| compound | case | theory | remark | result |
|---|---|---|---|---|
| Si27C18O45H54 supercell representing low-k OSG (SiCOH) with 2 terminal methyls per 3 Si | reaction Si-O + H2S → Si-SH + H-O of one molecule with one Si-O bond, one bond chosen as representative, 1.62 Å long, coordination 4 O at the attacked Si and 2 Si at the leaving O, angle at that O 139° | PBE0-D3(BJ) on r2SCAN+rVV10 geometries | the same calculation in r2SCAN+rVV10 missed its lab check on reaction energies; the glass is a bond-switching model | reaction energy (from the free gas and the empty glass, negative if favourable) 0.61 eV |
| borophosphosilicate glass with three B and two P to 14 Si (modelled as Si28B6P4O75) | reaction P=O + HF → P(F)-OH of one molecule with one P=O bond, mean over 3 typical bonds | PBE0-D3(BJ) on r2SCAN+rVV10 geometries | the same calculation in r2SCAN+rVV10 missed its lab check on reaction energies; the glass is a bond-switching model | reaction energy (from the free gas and the empty glass, negative if favourable) -0.14 eV |
| Al(CH3)Cl(ads) → Al(CH3)(ads) + Cl(ads) on NiAl(110) with mixed Al/Ni termination | - | RPBE//rev-vdW-DF2 | this method puts whole depositions too far uphill | reaction energy (each species adsorbed separately) 0.49 eV |
| Zn–Cl bond cleavage in adsorbed ZnCl on Co(0001), leaving Zn* and Cl* | - | optB88-vdW//rev-vdW-DF2 | this method puts whole depositions too far uphill | reaction energy (each species adsorbed separately) -0.28 eV |